DFT results

Si: silicon with 3 Si added, structure 52a9ee was studied in PBEsol, where its E − E_start equals 0.18 eV.
Within PBEsol, HfO2: monoclinic HfO2 with 2 O added, in charge state −2, structure a914dd is found to have an E − E_start of -0.41 eV.